With r2SCAN+D3(BJ), we obtain for Hf2TaNbTe8 [C2/m] a mean distance from Ta to its 6 nearest neighbours of 2.809 Å and a mean distance from Nb to its 6 nearest neighbours of 2.820 Å.
With r2SCAN, we obtain for monoclinic ordered Nb0.25Ta0.75Se2 [No. 12] a mean distance from Ta to its 6 nearest neighbours of 2.571 Å.